Computed values

compound  symmetry  system  method  remark  result
monoclinic HfO$_2$  P2$_1$/c, #14  substitutional Fe on the Hf site (Fe$_{Hf}$), charge 0, spin 2, about C1 symmetry, nucleus: O with 1 Fe at 2.03 Å and 3 Hf at 2.18 to 2.30 Å, 2.03 Å from the atom with the most spin  hybrid DFT (HSE06)  the ground state is unsure  isotropic hyperfine parameter a for ¹⁷O -3.51 MHz; b(¹⁷O) in A∥ = a + 2b 1.98 MHz; ¹⁷O NQCC -4.15 MHz; EFG asymmetry parameter η 0.19; net unpaired spin inside the atomic Voronoi polyhedron -0.030 electrons; l = 0 projected spin population in the atom's PAW sphere 0.001 electrons
alpha-quartz SiO2  P3221  vacancy of O next to a vacancy of O, charge -1, spin 1/2, about C2 symmetry, nucleus: O with 2 Si at 1.61 Å, 3.67 Å from the atom with the most spin, mean of 2 alike  r2SCAN on HSE06 geometries  in a test radical the isotropic part was over 25% off the all-electron value  isotropic hyperfine parameter a for ¹⁷O -7.02 MHz; b(¹⁷O) in A∥ = a + 2b -0.75 MHz
α-Al$_2$O$_3$  -  Cl-H pair (Cl$_{O}$–H$_{i}$), charge +1, spin 1/2, about C1 symmetry, nucleus: O with 4 Al at 1.86 to 2.00 Å and 1 H at 2.04 Å, 2.04 Å from the atom with the most spin, mean of 2 alike  DD-PBE0 on HSE06 geometries  this charge is never the stable one  isotropic hyperfine parameter a for ¹⁷O -42.5 MHz; b(¹⁷O) in A∥ = a + 2b -10.2 MHz; ¹⁷O NQCC 2.21 MHz; net unpaired spin inside the atomic Voronoi polyhedron 0.056 electrons
ZnGaInO$_4$  P2/m, #10  zinc divacancy (V$_{Zn}$–V$_{Zn}$), Ga and Zn ordered in rows, charge -1, spin 1/2, about C1 symmetry, nucleus: O with 1 O at 1.31 Å and 1 Ga at 2.00 Å, 1.31 Å from the atom with the most spin  DD-PBE0 on HSE06 geometries  -  isotropic hyperfine parameter a for ¹⁷O -43.4 MHz; b(¹⁷O) in A∥ = a + 2b -82.1 MHz; ¹⁷O NQCC -13.7 MHz; net unpaired spin inside the atomic Voronoi polyhedron 0.469 electrons
monoclinic ZrO$_2$  -  substitutional As on the O site (As$_{O}$), charge 0, spin 1/2, on the O site with 3 Zr at a mean 2.09 Å, about C1 symmetry, nucleus: O with 4 Zr at 2.10 to 2.35 Å, 2.88 Å from the atom with the most spin  hybrid DFT (HSE06)  this charge is never the stable one  isotropic hyperfine parameter a for ¹⁷O -9.66 MHz; b(¹⁷O) in A∥ = a + 2b -2.15 MHz; ¹⁷O NQCC -1.09 MHz; EFG asymmetry parameter η 0.42; net unpaired spin inside the atomic Voronoi polyhedron 0.017 electrons; l = 0 projected spin population in the atom's PAW sphere 0.001 electrons